We ran GGA-PBE on SnLa2PbO6 [R3, rhombohedral] (remark: without LO-TO splitting) and found that its highest phonon wavenumber at q = 0 (without LO–TO splitting) is 522 cm-1.
We ran r2SCAN meta-GGA on TiZr6HfN8 [P2/m, monoclinic] and found that its cell parameter a is 5.562 Å, its lattice constant b is 3.207 Å, its length of lattice vector c is 10.66 Å, its theoretical density is 7.853 g cm⁻³, its average distance from each atom to its closest neighbor is 2.252 Å and its β (conventional cell) is 99.92 °.
When Pb3Ge3WO12 [R3] (+2% biaxial strain in the (0001) plane, other dimensions held) is calculated with GGA-PBEsol, the average distance from each atom to its closest neighbor is 1.861 Å, the minimum first-shell distance around Pb is 2.376 Å and the distance from lead to the furthest atom in its first coordination sphere is 2.446 Å.
We ran GGA-PBEsol on AgAu2Zr5Hf [Fmm2, orthorhombic] (+4.5% biaxial strain in the (001) plane) and found that its D(E) averaged from about 0.2 eV below to about 0.2 eV above EF is 0.735 states/eV per atom, its strain-induced change in total energy is 22.53 meV per atom and its avg. in-plane stress (+ = tension) is 3.901 GPa.
We ran PW91 on δ3-MoN and found that its D(E) averaged from about 0.4 eV below to about 0.4 eV above EF is 0.391 states/eV per atom.
When CoNiSi2P2 [R3m] is calculated with DFT-LDA, the D(E) averaged from about 0.2 eV below to about 0.2 eV above EF is 0.413 states/eV per atom.
We ran r2SCAN meta-GGA on ZnCdTe2 [I-42d, tetragonal] and found that its relative total energy (P3m1 phase taken as zero) is -22.23 meV per atom.
We ran GGA-PBE on Ti2Al3C4 [P63/mmc] and found that its cell parameter a is 3.255 Å, its length of lattice vector c is 21.34 Å, its theoretical density is 3.813 g cm⁻³, its average distance from each atom to its closest neighbor is 2.047 Å, its minimum first-shell distance around Al is 1.879 Å and its distance from aluminum to the furthest atom in its first coordination sphere is 2.047 Å.
When Cd3MgO4 [P3m1, trigonal] (+1% uniaxial strain along [0001]) is calculated with GLLB-SC, the computed smallest direct gap is 1.419 eV.
We ran r2SCAN meta-GGA on SnIn2AgAu4 [Pmm2, orthorhombic] (-2.25% uniaxial strain along [100]) and found that its cell parameter a is 3.525 Å, its lattice constant b is 4.369 Å, its length of lattice vector c is 10.69 Å, its theoretical density is 12.55 g cm⁻³, its average distance from each atom to its closest neighbor is 2.813 Å and its minimum first-shell distance around Ag is 2.845 Å.
When an atomically thin sheet of GaTe is calculated with GGA-PBEsol, the ionisation energy is 5.3 eV.
We ran DFT-LDA on MnTi2ZrO6 [R3] (remark: doubtful: it includes the strain energy of another functional's geometry) and found that its ΔHf is -3.1 eV atom⁻¹.
We ran r2SCAN meta-GGA on MoTiGe2 [P-6m2, hexagonal] and found that its cell parameter a is 3.042 Å, its length of lattice vector c is 7.944 Å, its theoretical density is 7.541 g cm⁻³, its average distance from each atom to its closest neighbor is 2.631 Å, its minimum first-shell distance around Ge is 2.611 Å and its distance from germanium to the furthest atom in its first coordination sphere is 3.042 Å.
When H2TaNbO6 [R-3] is calculated with r2SCAN+rVV10, the computed smallest direct gap is 3.086 eV.
We ran LAK on Ta3WO8 [Pmmm, orthorhombic] (-1.6% uniaxial strain along [100]) and found that its D(E) averaged from about 0.4 eV below to about 0.4 eV above EF is 0.359 states/eV per atom.
We ran SevenNet-0 (machine-learned potential) on Li3Co2ZnO6 [C2/m] and found that its bulk elastic modulus is 90 GPa.
We ran EAM (force field) on Fe4NiCo3 [Im-3m, cubic] (-3% uniaxial strain along [001]) and found that its strain-induced change in total energy is 1.925 meV per atom and its tension-positive uniaxial stress is -1.787 GPa.
When rock salt LaAs [Fm-3m, cubic] is calculated with GGA-PBEsol (remark: doubtful), the D(E) averaged from about 0.2 eV below to about 0.2 eV above EF is 0.117 states/eV per atom.
When Sn3In [Fm-3m, cubic] is calculated with revPBE, the D(E) averaged from about 0.2 eV below to about 0.2 eV above EF is 0.586 states/eV per atom and the average electron speed at the Fermi level is 10.68 10⁵ m/s.
When HfZr4N5 [I4/m] (-0.5% uniaxial strain along [001]) is calculated with GGA-PBEsol, the D(E) averaged from about 0.2 eV below to about 0.2 eV above EF is 0.315 states/eV per atom, the strain-induced change in total energy is 0.616 meV per atom and the tension-positive uniaxial stress is -3.052 GPa.
When alpha-AlLiO2 [R-3m, rhombohedral] (+1.5% biaxial strain in the (0001) plane) is calculated with PBEsol+D3(BJ), the electron effective mass is 0.51 m_e.
In the lab, unstrained Ga2ZnSe4 (phase not stated) shows a band gap of 2.2 eV (298 K, approximate). When Ga2ZnSe4 [Ama2, orthorhombic] (+1% biaxial strain in the (001) plane, other dimensions held) is calculated with HSE06@PBE, the computed band gap Eg is 1.7 eV.
Experiment gives BP (F-43m) a Debye temperature of 985 K. When c-BP is calculated with r2SCAN+rVV10, the polycrystalline longitudinal sound velocity is 11.63 km/s, the polycrystalline shear wave velocity is 7.641 km/s and the Debye temperature from elastic constants is 1100 K.
When AlGa2InO6 [R3, rhombohedral] (+1% uniaxial strain along [1-100]) is calculated with GGA-PBEsol, the computed band gap Eg is 2.6 eV.